According to DFT (r2SCAN), Al2ZrSc in Amm2, orthorhombic has a volume of 19.8 A^3/atom.

According to r²SCAN+U, InMn2BiO6 in R3, rhombohedral has a volume of 11.9 A^3/atom.